rev-vdW-DF2 run on hydroxylated α-cristobalite SiO2(101) (single silanols, 4.9 OH/nm²), band of the bend of OH bonded to Si (mixed with the Si-O stretch of OH bonded to Si; motion of the slab's own bonds; the 2nd highest in wavenumber of 3 such; one mode per cell) at the reacting site after the step Ta-O-H* + HfCl4 → Ta-O-HfCl3* + HCl (earlier: TaCl5 binds at O-H and loses Cl as HCl, then H2O replaces the grafted group's Cl with OH, releasing HCl (four times)), 1.6 nm² cell (remark: such values missed their lab check in r2SCAN+rVV10; the product may have lower forms) finished: harmonic vibrational frequency = 938 cm^-1
r2SCAN run on zinc-blende ZnS [F-43m], nearest-neighbor Na_Zn–Al_Zn pair, charge 0, Cs symmetry, local vibrational mode: the 5th highest of 5 found about its light atoms, mostly of atoms other than the defect's Al, in a phonon gap (remark: its lab check passed, but had no case like this; the defect has a further local mode, which wasn't calculated) finished: harmonic frequency = 263 cm^-1
RPBE at r2SCAN's lattice run on 4H-SiC [P6_3mc], nearest-neighbor O_C–N_C pair, 4H polytype, charge -1, C1 symmetry, local vibrational mode: the highest of 2, an asymmetric Si-O-Si stretch finished: harmonic frequency = 991 cm^-1
PBEsol run on otherwise H-covered Si(110), band of the Si-H stretch of SiH bonded to three Si (3 modes per cell) beside the reacting site before the step SiHCl3(g) → SiHCl2* + Cl* (at two bonded surface atoms (bare Si and bare Si)), 1.3 nm² cell finished: harmonic vibrational frequency (intensity-weighted average) = 2084 cm^-1
r2SCAN+rVV10 run on hydroxylated m-HfO2(-111) with 2.3 terminal and 2.3 bridging OH groups per nm², band of the antisymmetric N-C stretch of CH3 bonded to N (one mode per cell) at the reacting site after the step O-H* + SiMe2(NMe2)2 → O-SiMe2(NMe2)* + HNMe2, 1.3 nm² cell (remark: such values missed their lab check in r2SCAN+rVV10; the product may have lower forms) finished: harmonic vibrational frequency = 1034 cm^-1
rev-vdW-DF2 run on β-Si3N4(0001) with 6.0 NH2 and 6.0 NH per nm², band of the umbrella of CH3 bonded to C (mixed with the wag of CH2 bonded to C and N; 2 modes per cell) at the reacting site before the step N-Hf(NH2)(NEtMe)2* + NH3 → N-Hf(NH2)2(NEtMe)* + HNEtMe (earlier: Hf(NEtMe)4 binds at N-H and loses NEtMe as HNEtMe, then NH3 replaces the grafted group's NEtMe with NH2, releasing HNEtMe), 1.5 nm² cell (remark: such values missed their lab check in r2SCAN+rVV10) finished: harmonic vibrational frequency (intensity-weighted average) = 1342 cm^-1
PBEsol run on (10-10) surface of GaN with one NH2 group bonded to each outermost gallium and one hydrogen atom to each outermost nitrogen, band of the wag of NH2 bonded to Ga (mixed with the rock of NH2 bonded to Ga; the higher in wavenumber of 2 such; one mode per cell) at the reacting site after the step N-H* + HfCl4 → N-HfCl3* + HCl, 1.0 nm² cell (remark: the product may have lower forms) finished: harmonic vibrational frequency = 737 cm^-1
r2SCAN+rVV10 run on surface-hydroxylated α-Al2O3(0001) with bridge-bonded OH at an areal density of 15.3 nm⁻², band of the bend of OH bonded to two Al (mixed with the Mo-F stretch of F bonded to Mo; the 4th highest in wavenumber of 4 such; one mode per cell) at the reacting site after the step O-H* + MoF6 → O-MoF5* + HF, 1.4 nm² cell (remark: such values missed their lab check in r2SCAN+rVV10; the product may have lower forms; less sure, as it couples to atoms that were held) finished: harmonic vibrational frequency = 718 cm^-1